DFT results

Crystal; System; Functional; Remark; Total spin-up minus spin-down population of the Ag atoms [electrons]; Total spin-up minus spin-down population of the N atoms [electrons]; Total spin-up minus spin-down population of the O atoms [electrons]; Total spin-up minus spin-down population of the Zn atoms [electrons]
B4 zinc oxide; nearest-neighbor N_O–Ag_Zn pair, charge 0, spin 1, about C1 symmetry; DD-PBE0 on HSE06 geometries; the ground state is unsure; 0.44; 1.02; 0.42; 0.12